DFT results

Q: What does r2SCAN give for orthorhombic Dy-Pd-Sn compound DyPdSn [Pnma]?
A: The elastic constant (C44) is 42.5 GPa, the elastic constant (C55) is 43.0 GPa and the elastic constant (C66) is 38.6 GPa.

Q: What does r2SCAN+U+rVV10 give for monoclinic MnAl₂I₆Br₂ [C2/m]?
A: The electron density of states mass is 2.0 m_e, the effective density of conduction states at 300 K is 6.9e+19 per cm³, the distance to the next conduction band of its spin is 0.12 eV, the hole mass is 1.9 m_e, the hole density of states mass is 3.2 m_e and the effective density of valence states at 300 K is 1.4e+20 per cm³.